{"formula": "AgCuScF6", "sg": "C2/c, monoclinic", "xc": "r2SCAN and HSE06", "high-frequency dielectric constant": 2.31, "ionic dielectric constant": 4.94, "refr. index": 1.52, "Δn": 0.067, "reflectivity below the band gap": 0.043, "α_e [Å³ per formula unit]": 9.39}
{"formula": "In3VO6", "sg": "R-3", "xc": "r2SCAN+U and PBEsol+U", "high-frequency dielectric constant": 5.30, "ionic dielectric constant": 7.10, "refr. index": 2.30, "Δn": 0.062, "reflectivity below the band gap": 0.156, "α_e [Å³ per formula unit]": 17.4}
{"formula": "calcium tellurite", "sg": "P2_1, monoclinic", "xc": "hybrid DFT (HSE06)", "high-frequency dielectric constant": 3.14, "refr. index": 1.77, "Δn": 0.070, "reflectivity below the band gap": 0.077, "α_e [Å³ per formula unit]": 8.54}
{"formula": "DyOF", "sg": "R-3m", "xc": "DFT (r2SCAN)", "high-frequency dielectric constant": 3.26, "ionic dielectric constant": 8.99, "refr. index": 1.81, "Δn": 0.060, "reflectivity below the band gap": 0.083, "α_e [Å³ per formula unit]": 4.01}
{"formula": "beryllium bromide", "sg": "Ibam, orthorhombic", "xc": "r2SCAN and r2SCAN+rVV10", "high-frequency dielectric constant": 3.00, "ionic dielectric constant": 1.03, "refr. index": 1.73, "Δn": 0.104, "reflectivity below the band gap": 0.072, "α_e [Å³ per formula unit]": 7.50}
{"formula": "Cs2GeSe3", "sg": "C2/m, monoclinic", "xc": "hybrid DFT (HSE06)", "high-frequency dielectric constant": 3.89, "refr. index": 1.97, "Δn": 0.172, "reflectivity below the band gap": 0.107, "α_e [Å³ per formula unit]": 26.0}
{"formula": "Cs3NaPb4", "sg": "Cmcm, orthorhombic", "xc": "DFT (r2SCAN)", "high-frequency dielectric constant": 9.27, "ionic dielectric constant": 4.82, "refr. index": 3.05, "Δn": 0.610, "reflectivity below the band gap": 0.256, "α_e [Å³ per formula unit]": 63.5}
{"formula": "Sr6ZrO8", "sg": "Fm-3m, cubic", "xc": "DFT (r2SCAN)", "high-frequency dielectric constant": 3.39, "ionic dielectric constant": 10.3, "refr. index": 1.84, "Δn": 0.000, "reflectivity below the band gap": 0.088, "α_e [Å³ per formula unit]": 27.6}